crystal  case  functional  remark  result
a-In–Ga–Zn–O with cation ratio In:Ga:Zn = 1:2:1  In atom (bonded to 5 O; 3.80 Å from the defect) at an O vacancy holding two H (charge 0; as two H on metals; the missing O was bonded to 2 Ga and 1 Zn; nearest metals Zn at 1.7 Å, Ga at 1.9 Å, Ga at 2.1 Å, Ga at 3.1 Å and Zn at 3.3 Å)  LAK on r2SCAN geometries  such values missed their lab check, which had only other elements; a learned potential made the glass  C_Q(¹¹⁵In) 114 MHz
amorphous In-Ga-Zn oxide (In:Ga:Zn = 3:2:1)  In atom (bonded to 5 O and 1 H; to 5 O without the defect; 1.93 Å from the defect) at interstitial H (charge -1; as H on metal; nearest metals In at 1.8 Å, In at 1.9 Å, Ga at 2.9 Å, Ga at 3.0 Å and Ga at 3.1 Å)  DFT-r2SCAN  such values missed their lab check, which had only other elements; a learned potential made the glass; usually not the lowest form at this charge; includes a lasting rearrangement of the glass  C_Q(¹¹⁵In) 200 MHz; electric-field-gradient (EFG) asymmetry η 0.18
a-In–Ga–Zn–O with cation ratio In:Ga:Zn = 5:1:3  In atom (neighbours O at 2.06, 2.11, 2.24, 2.26 and 2.44 Å; H at 1.86 Å; nearest metal Zn at 3.13 Å; 1.86 Å from the defect) at an O vacancy holding two H (charge +2; as one H on metal and a hydroxyl; the missing O was bonded to 2 In and 2 Zn; nearest metals In at 1.9 Å, Zn at 2.1 Å, Zn at 2.2 Å, In at 2.6 Å and Zn at 3.7 Å)  LAK on r2SCAN geometries  such values missed their lab check, which had only other elements; a learned potential made the glass  C_Q(¹¹⁵In) 285 MHz; electric-field-gradient (EFG) asymmetry η 0.87
amorphous In-Ga-Zn oxide (In:Ga:Zn = 10:1:1)  In atom (bonded to 6 O; 3.72 Å from the defect) at an O vacancy (charge +2; the missing O was bonded to 4 In; nearest metals In at 2.3 Å, In at 2.5 Å, In at 2.5 Å, In at 3.1 Å and In at 3.6 Å)  DFT-r2SCAN  such values missed their lab check, which had only other elements; a learned potential made the glass; the sign means little, as η is near 1  C_Q(¹¹⁵In) 291 MHz; electric-field-gradient (EFG) asymmetry η 0.95
amorphous In-Ga oxide (In:Ga = 1:2)  In atom (bonded to 5 O; to 6 O without the defect; 3.50 Å from the defect) at an O vacancy (charge +2; the missing O was bonded to 1 In and 2 Ga; nearest metals Ga at 2.1 Å, Ga at 2.4 Å, Ga at 2.8 Å, In at 3.2 Å and Ga at 3.4 Å)  DFT-r2SCAN  such values missed their lab check, which had only other elements; a learned potential made the glass; includes a lasting rearrangement of the glass  C_Q(¹¹⁵In) 137 MHz; electric-field-gradient (EFG) asymmetry η 0.21
a-In–Ga–Zn–O with cation ratio In:Ga:Zn = 3:1:1  In atom (bonded to 5 O; 3.04 Å from the defect) at interstitial H (charge +1; as a hydroxyl; nearest metals Zn at 2.3 Å, In at 2.6 Å, In at 2.6 Å, In at 2.6 Å and In at 3.0 Å)  HSE06 on r2SCAN geometries  such values missed their lab check, which had only other elements; a learned potential made the glass; the structure isn't a minimum in HSE06; includes a lasting rearrangement of the glass  C_Q(¹¹⁵In) -231 MHz
amorphous oxide of In and Ga in the atomic ratio 3:1  In atom (bonded to 6 O; 2.53 Å from the defect) at an O vacancy (charge +2; the missing O was bonded to 2 In and 1 Ga; nearest metals Ga at 2.3 Å, In at 2.5 Å, In at 2.5 Å, Ga at 2.6 Å and In at 2.9 Å)  HSE06 on r2SCAN geometries  such values missed their lab check, which had only other elements; a learned potential made the glass  C_Q(¹¹⁵In) -291 MHz
amorphous In-Ga-Zn oxide (In:Ga:Zn = 2:1:3)  In atom (with a share of the trapped electrons; neighbours O at 2.11, 2.19, 2.26 and 2.57 Å; nearest metal Zn at 2.57 Å; 1.8 Å from the defect) at an O vacancy holding one H (charge -1; as H on metal; the missing O was bonded to 1 In and 2 Zn; nearest metals Zn at 1.2 Å, In at 1.8 Å, Zn at 2.0 Å, Zn at 3.2 Å and Zn at 3.3 Å)  LAK on r2SCAN geometries  such values missed their lab check, which had only other elements; a learned potential made the glass; it may ionize in a larger cell; metals trap two of the electrons, and in HSE06 such forms are almost never as stable as charge +1  C_Q(¹¹⁵In) 430 MHz; electric-field-gradient (EFG) asymmetry η 0.81